| formula | system | functional | remark | σ_peak (O K-edge absorption, 1st of 2 peaks) [Mb] | O K-edge absorption cross section at the 2nd of 2 peaks [Mb] |
|---|---|---|---|---|---|
| low-density amorphous structure of InGaZnO4 at 5.24 grams per cubic centimetre | O atom (neighbours Ga at 1.86 Å (which has 4 O), Ga at 1.86 Å (4 O), In at 2.11 Å (5 O)), quenched structure 1, no defects, broadening of 1 eV, energy axis shifted so the ZnO peak matches experiment | r2SCAN with a full core hole | not checked against measurements; a learned potential made the glass | 0.91 | 1.17 |